Calculated properties

At the DD-r2SCANH level, magnesium metavanadate (space group #12) (+1.6% (001) biaxial strain) (remark: doubtful: this method may have relaxed the cell to another structure than the given one) shows a computed smallest direct gap of 5.430 eV.